Simulation summary

formula & system & functional & remark & C_Q (e²qQ/h) of ¹⁷O [MHz] \\
\hline
low-density amorphous InGaZnO$_4$ (5.24 g/cm³) & O atom (bonded to 1 In and 2 Ga at 1.87 to 2.07 Å), quenched, defect-free, sample ID 6 & r2SCAN with semicore states & such values missed their lab check; a learned potential made the glass & 4.88 \\